MnGeO4 (space group Cmmm, orthorhombic), (001)-plane biaxial strain: +2% by PBE → electron effective mass m* 0.41 m0
Te5Se7 (space group P1), +2% biaxial strain in the (001) plane by PBEsol → energy difference ΔE with respect to the unstrained lattice 3.930 meV/atom, mean in-plane stress σ∥ (positive = tensile) 1.256 GPa
Al2PAs (space group P3m1, trigonal), +2% axial strain in the [0001] direction by LDA → average Poisson strain -0.412 %
GeSiN2O (space group Cc, monoclinic), +3% (001) biaxial strain, out-of-plane dimension fixed by PBE → directionally averaged hole effective mass (harmonic mean) 2.536 m0, mean in-plane stress σ∥ (positive = tensile) 8.280 GPa
Pb2SSe, isolated sheet by AM05 (remark: doubtful) → ionisation energy 4.4 eV
Ga4P3N (space group P-43m, cubic) by PBE → density 4.377 g/cm3, mean distance to the closest neighbouring atom 2.185 Å, a-axis length 5.270 Å, Ga-site bond distance averaged over the first neighbor shell 2.083 Å
K3TeF (space group Pm-3m) by PBEsol → mean atomic volume 28 Å³/atom
Ga2SeS (space group R3m, rhombohedral) by PET-MAD-S 1.6+D3(BJ) (machine-learned potential) → formation energy -0.8 eV atom⁻¹